Simulation summary

| compound | symmetry | system | method | remark | enthalpy of formation [eV atom⁻¹] | experimental value |
|---|---|---|---|---|---|---|
| wurtzite SnC | - | starting prototype: wurtzite | PBE | - | 0.75 | - |
| trigonal ordered TaW₀.₅Mo₀.₅P₂ | P3m1 | - | PBEsol | - | -0.80 | - |
| Mo4Cr2InO17 | P-3m1 | - | PBE+U | - | -1.86 | - |
| CuPt-type GaAs₀.₅Sb₀.₅ | - | - | PBEsol | - | -0.18 | - |
| monoclinic ordered SnReS₃.₅Se₀.₅ | Pm | - | PBE+D3(BJ) | - | -0.28 | - |
| orthorhombic AlAsS₄ | Cmmm | - | PBEsol | - | -0.25 | - |
| stishovite (SiO2) | P42/mnm | - | LDA | doubtful: it includes the strain energy of another functional's geometry | -3.06 | formation enthalpy = -874.4 kJ/mol (stishovite, 298 K) |
| tetragonal SnZrS₄ | I4̄ | - | LDA | - | -0.83 | - |
| trigonal SbVS₄ | P3m1 | - | vdW-DF-cx | doubtful: it includes the strain energy of another functional's geometry | -0.57 | - |
| Ga3PSb2 | I-4m2 | - | PET-MAD-S 1.6 (machine-learned potential) | - | -0.27 | - |
| monoclinic ordered Hf₀.₂₅Zr₀.₂₅Ti₀.₅Se₂ | Pm | - | MACE-MPA-0 (machine-learned potential) | - | -1.09 | - |
| NaMoO3 | R-3c | started as R-3c | PBEsol | - | -2.14 | - |
| corundum-type Mg4Ta2O9 | P-3c1 | - | TPSS | - | -2.89 | - |
| tetragonal WO3 | P4/ncc | - | LDA | - | -2.46 | WO3 (P21/c): formation enthalpy = -200.84 kcal/mol, or -2.1773 eV/atom (298 K, yellow form) |
| rhombohedral GaSc₃O₆ | R32 | 38% unlike-species pairs, R32 ordering | PBE | - | -3.07 | - |
| tetragonal TaAlBa₂Se₆ | P4/mmm | - | PBE | - | -1.16 | - |
| MgZn4Se3Te2 | R3m | - | PBEsol | - | -0.63 | - |
| WRh | P4/mmm | - | PET-MAD-S 1.6 (machine-learned potential) | - | -0.13 | - |
| monoclinic NiPtTi₂Si₄ | Pm | - | PBEsol | doubtful: it includes the strain energy of another functional's geometry | -0.57 | - |
| rhombohedral ordered Hf₀.₅Zr₀.₅O₂ | R3̄m | - | AM05 | doubtful: it includes the strain energy of another functional's geometry | -3.40 | - |
| orthorhombic Al₃RhRu₂ | Pmmm | - | r2SCAN | doubtful: it includes the strain energy of another functional's geometry | -0.90 | - |
| SrAl2TiO6 | R32 | - | r2SCAN | doubtful: it includes the strain energy of another functional's geometry | -3.11 | - |
| SnS2 | Fd-3m | - | SCAN | - | -0.47 | SnS2 (P-3m1): formation enthalpy = -154 kJ/mol (298 K) |
| monoclinic WHfO₅ | Pm | - | r2SCAN | - | -2.87 | - |